Calculations on an O atom (bonded to 3 Ga; 3.40 Å from the defect) at an O vacancy holding one H (charge -1; as H on metal; the missing O was bonded to 2 Ga and 1 Zn; nearest metals Ga at 1.6 Å, Zn at 1.8 Å, Ga at 3.1 Å, Zn at 3.4 Å and Ga at 3.5 Å) in Ga-Zn-O in the amorphous phase (Ga:Zn at. ratio 2:1) with LAK on r²SCAN geometries (remark: such values missed their lab check; a learned potential made the glass; metals trap two of the electrons) yield a quadrupole coupling C_Q of ¹⁷O of 4.83 MHz.
With TASK, we obtain for an N vacancy with added H and F near the interface of Al2O3 on GaN(0001) (1.5 Å inside GaN from interface 1, Al2O3/GaN on the (0001) Ga face) (remark: one site in one model; shallow levels aren't counted; its depth differs with its charge) a stable charge with the Fermi level at the VBM of GaN of 3 e and a stable charge with the Fermi level at the CBM of GaN of -1 e.
With transition-state theory on rev-vdW-DF2//r²SCAN+rVV10, we obtain for the reaction (O)2Sn(NMe2)2* + H2O → (O)2Sn(NMe2)(OH)* + HNMe2 (co-reactant's ligand exchange; following O-H* + Sn(NMe2)4 → O-Sn(NMe2)3* + HNMe2 and then O-H* + O-Sn(NMe2)3* → (O)2Sn(NMe2)2* + HNMe2; the grafted Sn is bonded to two O of the surface) on OH-covered a-SiO2 with 4.1 OH sites per nm² (periodic cell with a 1.45 nm² cross section) (remark: r2SCAN+rVV10 missed its lab check on barriers; one patch of a glass that a learned potential made; the products lie above the transition state) a log10 of the rate of crossing the barrier in s⁻¹ (from the gas at 1 Torr, per free site, 100 °C) of 4.7, a log10 of the rate of crossing the barrier in s⁻¹ (from the gas at 1 Torr, per free site, 200 °C) of 4.0, a log10 of the rate of crossing the barrier in s⁻¹ (from the gas at 1 Torr, per free site, 300 °C) of 3.6, a log10 of the rate of crossing the barrier in s⁻¹ (from the gas at 1 Torr, per free site, 400 °C) of 3.3, a log10 of the rate constant of crossing the barrier in s⁻¹ (from the adsorbed state, 100 °C) of 8.2 and a log10 of the rate constant of crossing the barrier in s⁻¹ (from the adsorbed state, 200 °C) of 9.1.
With PBE0-D4//rev-vdW-DF2, we obtain for solid Os2(C5Me5)2H4 (P2/c molecular crystal with 2 formula units in the primitive unit cell) (remark: the same calculation in rev-vdW-DF2 missed its lab check on differences between like compounds; melting and decomposition are ignored; this method overstates metal-organics' vapor pressures, on average over tenfold; a very soft mode may overstate the entropy and pressure) a log10 of the vapor pressure in Pa (25 °C) of -5.1, a log10 of the vapor pressure in Pa (125 °C) of 0.7, a log10 of the vapor pressure in Pa (175 °C) of 2.7, a log10 of the vapor pressure in Pa (225 °C) of 4.2 and a sublimation temperature at a vapor pressure of 1 Torr of 433 K.
Calculations on ZnSe (F-43m) with As on 3.12% of the Se sites (6.9×10²⁰ cm⁻³) (periodic array of neutral dopants, at the undoped r2SCAN lattice, no spin-orbit coupling) with r2SCAN (remark: the same calculation in HSE06 missed its lab check; the mass is rough, as the band is strongly mixed) yield an optical effective mass of the holes of 0.715 m_e and a unscreened plasma energy of 1.15 eV.
Calculations on an In atom (bonded to 5 O; 3.95 Å from the defect) at an O vacancy (charge 0; the missing O was bonded to 1 In and 2 Ga; nearest metals Ga at 1.7 Å, Ga at 1.8 Å, In at 2.6 Å, In at 3.2 Å and Zn at 3.5 Å) in amorphous 2:3:1 indium-gallium-zinc oxide with r2SCAN (remark: not checked against measurements; a learned potential made the glass; with the core hole its sign may differ) yield an initial-state In 1s binding-energy shift (relative to its element's mean in the defect-free film) of 0.41 eV and an initial-state In 1s binding-energy shift (relative to the same atom without the defect) of 0.01 eV.
Calculations on a Sc–F defect pair (Sc_Hf–F_O) in ordered Hf0.5Zr0.5O2 [#7] (polar orthorhombic phase, Hf and Zr in alternate (001) planes, charge +1, spin 1/2, on the O site with 2 Hf and 1 Zr at a mean 2.11 Å, about C1 symmetry, nucleus: O with 2 Zr at 2.16 to 2.27 Å and 1 Sc at 2.25 Å, with the most spin) with HSE06 (remark: a lower, rearranged state exists) yield a principal ¹⁷O hyperfine value (smallest in size) of 74.2 MHz, a principal ¹⁷O hyperfine value (middle in size) of 75.4 MHz, a principal ¹⁷O hyperfine value (largest in size) of -290 MHz and a core-polarization part of the isotropic ¹⁷O hyperfine coupling of 104 MHz.
Calculations on the reaction of Cu(iPr-amd) with O in the gas phase to form Cu(CH3CH(CH2)NC(CH3)NCH(CH3)CH3) + OH (iPr-amd: N,N'-diisopropylacetamidinate) with transition-state theory with Eckart tunneling on PW6B95-D3(BJ)//ωB97X-D3(BJ) (remark: not checked against measurements; in ωB97M-V at 300 °C it's limited by collisions, so only an upper bound; overstated, as the saddle lies below the reactants; the pair may be trapped as a complex) yield a log10 of the rate constant in cm³ molecule⁻¹ s⁻¹ (100 °C, high-pressure limit) of -9.2, a log10 of the rate constant in cm³ molecule⁻¹ s⁻¹ (200 °C, high-pressure limit) of -9.2, a log10 of the rate constant in cm³ molecule⁻¹ s⁻¹ (300 °C, high-pressure limit) of -9.1 and a log10 of the rate constant in cm³ molecule⁻¹ s⁻¹ (400 °C, high-pressure limit) of -9.1.